First-principles data

LaSc0.5In0.5O3/BaZr0.5Hf0.5O3 on LaSc0.5In0.5O3(001) by a dielectric-dependent hybrid with spin–orbit coupling => barrier height for holes going from the first layer to the second layer 0.507 eV, computed band gap E_g of the first layer 6.361 eV, computed band gap E_g of the second layer 5.495 eV
TiSb2(101) [I4/mcm]/InSb(110) [F-43m] by r²SCAN+rVV10 with HSE06 band edges (remark: this method failed a lab check: a barrier's change between two metals on one substrate) => Schottky barrier to the conduction band 0.05 eV, Schottky barrier to the valence band 0.04 eV
In0.25Al0.75As0.6875Sb0.3125/InxGa1−xAs (x = 0.25) heterostructure, pseudomorphic on InP(001) by HSE06 with spin–orbit coupling => barrier height for electrons going from the first layer to the second layer -0.855 eV, barrier height for holes going from the first layer to the second layer -0.107 eV, computed band gap E_g of the first layer 1.570 eV, computed band gap E_g of the second layer 0.609 eV
MoNi3/AlGaN2(10-10) interface by r2SCAN => specific interfacial energy 1.97 J/m²
MgAl2Se4(0001) [R-3m]/Pd3P2S8(0001) [P-3m1] heterointerface by r²SCAN+rVV10 with HSE06 band edges => barrier height for holes going from the film to the substrate 1.60 eV, barrier height for electrons going from the substrate to the film 1.03 eV
CuInS2(110) [I-42d]/InGaP2(112) [P-4m2] [zincblende (110)] heterointerface, fit 2 by r²SCAN+rVV10 with HSE06 band edges (remark: not checked against measurements) => barrier height for holes going from the film to the substrate -0.11 eV, barrier height for electrons going from the substrate to the film -0.71 eV
Zr3GeO8(101) [I-42m] deposited on Al(111) [Fm-3m], which rearranged by r²SCAN+rVV10 (remark: this method missed its lab check) => film k-value (static, out-of-plane) 26.0
BiInO3(010) [Pna21] deposited on MgRh2O4(110) [Fd-3m] by r²SCAN+rVV10 => work per unit area to separate the interface into two free surfaces 2.59 J/m², minimum interfacial distance 1.97 Å, potential step due to the interface dipole -0.32 eV
NdZn(110) [Pm-3m] deposited on Cu2O(110) [Pn-3m] by r²SCAN+rVV10 => minimum interfacial distance 2.22 Å, potential step due to the interface dipole -0.67 eV
MgAu(110) [Pm-3m] deposited on InGaP2(112) [P-4m2] [zincblende (110)] by r²SCAN+rVV10 (remark: this method failed a lab check: work of separation) => work per unit area to separate the interface into two free surfaces 1.32 J/m²
Ca/CdSe(000-1) interface by r²SCAN with HSE06 band edges (remark: this method failed a lab check: a barrier's change between two contacts on one III–V crystal; this method failed a lab check: a barrier's change between two nitrides or other such compounds on Si or Ge) => Schottky barrier to the conduction band 0.20 eV, Schottky barrier to the valence band 1.22 eV
crystalline Nb3HfN4 in contact with a-ZrO2 by r2SCAN (remark: a learned potential made the glass; this method failed its lab check) => effective metal work function 3.568 eV